{"formula": "CaTaVIr2", "sg": "I-4m2", "xc": "r²SCAN", "average volume of calcium atoms by Bader partitioning [Å³]": 13.4, "average volume of tantalum atoms by Bader partitioning [Å³]": 15.7, "average volume of vanadium atoms by Bader partitioning [Å³]": 11.6, "average volume of iridium atoms by Bader partitioning [Å³]": 28.2}
{"formula": "SrGe2", "sg": "No. 166", "xc": "r²SCAN", "average volume of strontium atoms by Bader partitioning [Å³]": 20.8, "average volume of germanium atoms by Bader partitioning [Å³]": 29.4}
{"formula": "NiSc3Si2", "sg": "No. 62", "xc": "r²SCAN", "average volume of scandium atoms by Bader partitioning [Å³]": 11.9, "average volume of nickel atoms by Bader partitioning [Å³]": 18.4, "average volume of silicon atoms by Bader partitioning [Å³]": 27.1}
{"formula": "CoZnAs", "sg": "P4/nmm", "xc": "r²SCAN", "average volume of cobalt atoms by Bader partitioning [Å³]": 11.1, "average volume of zinc atoms by Bader partitioning [Å³]": 12.4, "average volume of arsenic atoms by Bader partitioning [Å³]": 18.9}
{"formula": "BaCo2As2O8", "sg": "No. 2", "xc": "r2SCAN+U", "average volume of barium atoms by Bader partitioning [Å³]": 23.8, "average volume of cobalt atoms by Bader partitioning [Å³]": 10.7, "average volume of arsenic atoms by Bader partitioning [Å³]": 7.5, "average volume of oxygen atoms by Bader partitioning [Å³]": 14.7}
{"formula": "Ga2KCsH8", "sg": "No. 148", "xc": "r²SCAN", "average volume of cesium atoms by Bader partitioning [Å³]": 39.3, "average volume of potassium atoms by Bader partitioning [Å³]": 23.8, "average volume of gallium atoms by Bader partitioning [Å³]": 18.3, "average volume of hydrogen atoms by Bader partitioning [Å³]": 14.3}
{"formula": "PuCe3Sr4N8", "sg": "No. 166", "xc": "r²SCAN", "average volume of strontium atoms by Bader partitioning [Å³]": 17.6, "average volume of cerium atoms by Bader partitioning [Å³]": 17.1, "average volume of plutonium atoms by Bader partitioning [Å³]": 17.5, "average volume of nitrogen atoms by Bader partitioning [Å³]": 16.6}
{"formula": "La6Zn5Ga", "sg": "Cmmm", "xc": "r²SCAN", "average volume of lanthanum atoms by Bader partitioning [Å³]": 25.6, "average volume of zinc atoms by Bader partitioning [Å³]": 27.0, "average volume of gallium atoms by Bader partitioning [Å³]": 29.7}
{"formula": "ordered ReTe1.5Se0.5", "sg": "No. 2", "xc": "r2SCAN+rVV10", "average volume of rhenium atoms by Bader partitioning [Å³]": 16.1, "average volume of tellurium atoms by Bader partitioning [Å³]": 30.2, "average volume of selenium atoms by Bader partitioning [Å³]": 25.7}
{"formula": "CrSnO4", "sg": "C2/m", "xc": "r2SCAN+U", "average volume of chromium atoms by Bader partitioning [Å³]": 7.1, "average volume of tin atoms by Bader partitioning [Å³]": 9.6, "average volume of oxygen atoms by Bader partitioning [Å³]": 12.1}
{"formula": "Rh3Fe2Si", "sg": "No. 65", "xc": "r²SCAN", "average volume of iron atoms by Bader partitioning [Å³]": 10.4, "average volume of rhodium atoms by Bader partitioning [Å³]": 16.0, "average volume of silicon atoms by Bader partitioning [Å³]": 9.7}
{"formula": "Ir5TaTi6", "sg": "No. 65", "xc": "r²SCAN", "average volume of titanium atoms by Bader partitioning [Å³]": 9.2, "average volume of tantalum atoms by Bader partitioning [Å³]": 17.9, "average volume of iridium atoms by Bader partitioning [Å³]": 21.7}
{"formula": "ScSrKBr6", "sg": "No. 163", "xc": "r2SCAN+rVV10", "average volume of potassium atoms by Bader partitioning [Å³]": 22.1, "average volume of strontium atoms by Bader partitioning [Å³]": 19.7, "average volume of scandium atoms by Bader partitioning [Å³]": 10.4, "average volume of bromine atoms by Bader partitioning [Å³]": 42.8}
{"formula": "InNaSi2O6 clinopyroxene", "xc": "r²SCAN", "average volume of sodium atoms by Bader partitioning [Å³]": 8.3, "average volume of indium atoms by Bader partitioning [Å³]": 11.2, "average volume of silicon atoms by Bader partitioning [Å³]": 2.8, "average volume of oxygen atoms by Bader partitioning [Å³]": 15.2}
{"formula": "ZrSrSiO5", "sg": "No. 15", "xc": "r²SCAN", "average volume of strontium atoms by Bader partitioning [Å³]": 17.0, "average volume of zirconium atoms by Bader partitioning [Å³]": 10.0, "average volume of silicon atoms by Bader partitioning [Å³]": 2.9, "average volume of oxygen atoms by Bader partitioning [Å³]": 15.6}
{"formula": "PtFe2", "sg": "No. 62", "xc": "r²SCAN", "average volume of iron atoms by Bader partitioning [Å³]": 10.8, "average volume of platinum atoms by Bader partitioning [Å³]": 18.5}